Simulation summary

tetragonal AgCuInGaTe4 (No. 82) by derived from HSE06, and from the study of doping limits (r2SCAN, against HSE06's band edges) => energy difference between the n-type and p-type doping limits 0.99 eV
orthorhombic BaMg2Si2O7 (No. 63) by r²SCAN => rigidity modulus 33 GPa, Young's modulus (Y) 87 GPa